Simulation summary

PET-OMat-S+D3(BJ) (machine-learned potential) predicts that Mg2In2Se3Te2 [P-3m1, trigonal] has an elastic modulus C44 of 18.54 GPa and a Hill-averaged Poisson ratio of 0.284. r2SCAN+SOC predicts that WGaBr6 (tungsten gallium bromide) [F-43m, cubic] (lattice parameters set to WGaCl6 values) has a theoretical E_gap of 0.0 eV. r2SCAN gives the Mn-Pt-Ni compound MnPt2Ni8 [C2/m, monoclinic] a magnetization M of 0.9 μB/atom. PET-OMat-S (machine-learned potential) gives Fe8Zn [I4/mmm] an elastic modulus C44 of 89.92 GPa, a Hill-averaged Poisson ratio of 0.281, a v_L (polycrystal) of 4.952 km/s, a polycrystalline shear wave velocity of 2.734 km/s and a Debye temperature from elastic wave velocities of 399.5 K. PBEsol predicts that TiNb3CN3 [R3m] (-1.5% biaxial strain in the (10-10) plane) has a density of states N(E) averaged over approximately E_F ± 0.2 eV of 0.387 states/eV per atom, a strain energy of 8.807 meV per atom and a mean in-plane stress (negative in compression) of -9.020 GPa. PET-OMat-S (machine-learned potential) predicts that Ti2MnNi2CoAl2 [P-4m2, tetragonal] has a heat of formation of -0.5 eV per atom. r2SCAN+D3(BJ) predicts that C7H8N4S [P21, monoclinic] (pressurized to 1 GPa) (remark: doubtful) has an electron band mass of 6.04 m_0. r2SCAN gives the Ta-Cr compound Ta11Cr [Cmmm, orthorhombic] ((100) in-plane biaxial strain of -0.8%) a V/N of 17 A^3/atom. PET-OMat-S (machine-learned potential) predicts that CoPtCu6 [P-6m2] has a Hill-averaged shear modulus G_H of 49.26 GPa, a VRH Young's modulus of 133.5 GPa, an elastic modulus C11 of 227.1 GPa, an elastic modulus C12 of 133.3 GPa, an elastic modulus C13 of 100.1 GPa and an elastic modulus C33 of 254.4 GPa. OFR2 gives Ir3Pt2Al5 [P4/mmm] (+1% biaxial strain in the (001) plane) a density of states N(E) averaged over approximately E_F ± 0.2 eV of 0.255 states/eV per atom and a mean in-plane stress (negative in compression) of 1.935 GPa. MACE-MPA-0+D3(BJ) (machine-learned potential) predicts that AlInSi2O6 [P312, trigonal] has a heat of formation of -2.1 eV per atom. PET-OMat-S (machine-learned potential) gives the Ta-Ni compound TaNi [Pm-3m, cubic] (remark: doubtful: the cell is unstable against strain in DFT) an elastic modulus C11 of 178.4 GPa, an elastic modulus C12 of 201.7 GPa and an elastic modulus C44 of 37.58 GPa.